DFT results

Formula, Space group, Case, Functional, Remark, Result
hydroxylated monoclinic HfO₂(-111) with terminal and bridging OH densities of 2.3 and 2.3 nm⁻² respectively, -, "band of the skeletal bend at CH bonded to two C (mixed with the C-C stretch of CH bonded to two C; C-N stretch of NH bonded to C and Hf; the highest in wavenumber of 3 such; one mode per cell) at the reacting site after the step OH* + aniline → NHPh* + H2O, supercell cross-section 1.3 nm²", rev-vdW-DF2, such values missed their lab check in r2SCAN+rVV10; the product may have lower forms, harmonic vibrational frequency 828 cm^-1
amorphous In-Zn oxide (In:Zn = 5:1), -, "In atom (bonded to 5 O; 3.69 Å from the defect) at interstitial H (charge -1; as H on metal; nearest metals In at 1.8 Å, In at 1.9 Å, In at 3.0 Å, In at 3.5 Å and Zn at 3.6 Å)", LAK on r2SCAN geometries, "such values missed their lab check, which had only other elements; a learned potential made the glass; usually not the lowest form at this charge", C_Q(¹¹⁵In) 214 MHz
O_i migration along the (131) twin boundary of C54-phase TiSi₂, -, conventional cell with a the shortest and c the longest edge, RPBE, not checked against measurements, defect formation energy at the boundary minus that of the same defect in bulk TiSi₂ -1.07 eV
boron nitride, No. 216, "C-for-B substitution adjacent to a C-for-N substitution (C_B–C_N), charge +1, spin 1/2, about Cs symmetry, nucleus: N with 1 C at 1.52 Å and 3 B at 1.58 to 1.60 Å, 2.43 Å from the atom with the most spin", DD-PBE0 on HSE06 geometries, -, isotropic ¹⁴N hfcc 2.40 MHz; axial part b of the ¹⁴N hyperfine interaction (A∥ = a_iso + 2b) 1.95 MHz; ¹⁴N quadrupole coupling constant e²qQ/h 2.87 MHz; ∫(ρ↑ − ρ↓) dV over the atom's Voronoi cell 0.029 electrons
adsorbate-free monoclinic ZrO₂(-111), -, "band of the antisymmetric deformation of CH3 bonded to N (mixed with the umbrella of CH3 bonded to N; the lower in wavenumber of 2 such; one mode per cell) at the reacting site after the step SiMe3(NMe2) → SiMe3* + NMe2*, supercell cross-section 1.3 nm²", DFT-PBEsol, "not checked against measurements; the product may have lower forms; rough, from few k-points", "IIR per cell (in-plane, x + y) 9.6 km/mol"
added Ni atom in a-SiCN:H (H content 39 at.%), -, "charge state q = 0, arithmetic mean over cells", HSE06 on r2SCAN geometries, not checked against measurements; the glass is a bond-switching model, energy barrier to migrate 10 Å from the most stable site 1.78 eV
4H-carborundum, -, "Be-for-Si substitution (Be_Si), 4H polytype, charge -1, spin 1/2, on the hexagonal site of Si, about Cs symmetry, nucleus: C with 4 Si at 1.88 to 1.90 Å, 2.95 Å from the atom with the most spin", hybrid DFT (HSE06), -, ¹³C hyperfine tensor eigenvalue with the smallest absolute value 7.08 MHz; ¹³C hyperfine tensor eigenvalue with the second-largest absolute value 7.36 MHz; ¹³C hyperfine principal value Azz (largest in magnitude) 20.1 MHz; core spin-polarisation contribution to the ¹³C Fermi contact term -4.47 MHz
pre-reactive complex in the gas-phase reaction of HfCl₄ with HN(CH₃)₂ forming Hf(N(CH₃)₂)Cl₃ and HCl, -, multiplicity: singlet, ωB97X-D3(BJ), -, entropy relative to the separated reactants at 298 K and 1 bar -161.9 J/(mol K); total Hirshfeld charge of the reactant 1 fragment -0.23 e